bixbyite In2O3 [Ia-3, cubic], vanadium replacing indium, charge 0, spin 1, on the In site with 6 O at a mean 2.19 Å, about C2 symmetry, nucleus: In with 6 O at 2.12 to 2.25 Å, 3.35 Å from the atom with the most spin, mean of 2 alike | PBEsol on HSE06 geometries | e²Qq/h of ¹¹⁵In -100 MHz | Voronoi atomic spin population ρ 0.008 electrons